Within DFT-PBEsol, Ag2ScY3 (space group P4/mmm) is found to have an energy of formation of -0.20 eV/atom.
Within optB88-vdW, Sn2AlPd6 (space group P-62m) is found to have a density of states within about 0.4 eV of the Fermi level of 0.327 states/eV per atom.
A Zr substitutional on Ti (14-fold site) in Al2Ti3Hf (space group P-3m1) (with 16.7% zirconium) was studied in DFT-HSE06, where its density of states within about 0.4 eV of the Fermi level equals 0.698 states/eV per atom.
Within DFT-PBEsol, the (10-10) surface of CoAl6Ge2 (space group P-62m) (11.5 Å film) is found to have a density of states within about 0.2 eV of the Fermi level of 0.403 states/eV per atom.
Within PBEsol+D3(BJ), a sheet of BiSb2GaTe6 (space group Cm) (3 layers) (remark: doubtful) is found to have an electron affinity of 4.41 eV.
the Zn5AuNi6(001) surface (space group P2/m) (thickness t = 12.5 Å) was studied in vdW-DF-cx (remark: doubtful: it includes the strain energy of another functional's geometry), where its surface energy equals 2.20 J/m2.
GaAl3In2N2As4 (space group P1) was studied in DFT-r2SCAN, where its density of states within about 0.4 eV of the Fermi level equals 0.064 states/eV per atom.
Within r²SCAN+D3(BJ), a neutral W monovacancy (5-fold site) in W2Ta2S7Te (space group P1) (supercell of 24 atoms) is found to have a mean outward shift of the defect site's first shell of neighbours of 0.009 Å and a largest shift of a host atom of 0.534 Å.
Within DFT-PBEsol, Rh2NiAl3 (space group P4/mmm) is found to have an elastic constant C33 of 242.2 GPa, an elastic constant C44 of 120.7 GPa, a Poisson's ratio (Hill average) of 0.310, a longitudinal speed of sound in a polycrystal of 6.444 km/s, a transverse speed of sound in a polycrystal of 3.382 km/s and an elastic Debye temperature of 482.8 K.
Within DFT-PBEsol, the Pt3Co(110) surface (space group Pmmm) (thickness t = 6.6 Å) (remark: doubtful) is found to have a spin polarisation near the Fermi level of -35.35 %.
Within CAM-B3LYP, a Cd substitutional on Ga in GaAgP2Se6 (space group P-31c) (1 of 4 replaced) (remark: doubtful) is found to have a computed widest gap near the Fermi level of 2.925 eV and a computed gap between filled and empty levels of 2.925 eV. As measured, undoped GaAgP2Se6 (α, orthorhombic, Pbca) has a band gap of 2.6 eV.
Within r²SCAN+D3(BJ)-ATM, a Se substitutional on O (4-fold site) in hexagonal lanthanum oxide (1 of 27 replaced) is found to have a substitution energy of 4.93 eV.
Within DD-PBE0, a neutral Ga monovacancy (site 2 of 2) in GaCsSe2 (space group C2) (supercell of 32 atoms) is found to have a computed widest gap near the Fermi level of 2.018 eV, a net spin moment of the cell of 1 μB and a largest spin moment on one atom of 0.195 μB.
Within DFT-PBEsol, OsTaSb (space group F-43m) is found to have a computed smallest direct gap of 1.669 eV.
The (11-20) surface of Zr2PtPdGa2 (space group P-6m2) (11.2 Å film) was studied in optPBE-vdW, where its density of states within about 0.2 eV of the Fermi level equals 0.715 states/eV per atom.
Au2Pt2La (space group Immm) was studied in DFT (LDA) (remark: doubtful: it includes the strain energy of another functional's geometry), where its energy of mixing from LaAu4 and LaPt4 in the I4/mmm structure equals -20.89 meV/atom.
A substitutional Be dopant in cubic diamond (carbon) (1 of 54 replaced) was studied in DFT-r2SCAN, where its substitution energy equals 5.01 eV.
Within DFT-r2SCAN, a Na substitutional on Mg in magnesium germanium phosphide (space group I-42d) (1 of 8 replaced) is found to have a lattice constant a of 5.801 Å, a lattice constant c of 10.58 Å, a mean distance from the doped site to its 4 nearest neighbours of 2.683 Å and a change in volume per atom of 1.214 %.
Within MACE-MPA-0 (machine-learned potential), the Zn2Hg3Te5(100) surface (space group I-4m2) (thickness t = 4.5 Å) is found to have a surface energy of 0.11 J/m2.
Within SCAN0, Be2GeSiAs4 (space group I-4) is found to have a volume of 18.9 Å³/atom.
the Co2NbMg(110) surface (space group Fm-3m) (thickness t = 4.2 Å) was studied in DFT-PBEsol, where its net moment equals 0.00 μB/atom.
Within PBEsol+DMFT, dicobalt boride (space group I4/mcm) is found to have a largest lasting moment of a d shell in the paramagnet of 0.460 μB, a largest instantaneous moment of a d shell of 1.495 μB and a mass enhancement of the quasiparticles of 1.778.
Within DFT-r2SCAN, the Au3Ca2Sr(101) surface (space group P4/mmm) (thickness t = 13.8 Å) is found to have a density of states within about 0.2 eV of the Fermi level of 0.645 states/eV per atom.
Within MACE-MPA-0 (machine-learned potential), Y8CoCu3S4 (space group Cm) is found to have a shear modulus (Hill average) of 40.26 GPa, a Young's modulus (Hill average) of 103.2 GPa, a highest zone-centre vibration of the computed cell of 267.9 cm⁻¹, an energy of mixing from Y2CuS and Y2CoS in the Cmcm structure of 3.352 meV/atom, a Poisson's ratio (Hill average) of 0.282 and a longitudinal speed of sound in a polycrystal of 5.028 km/s.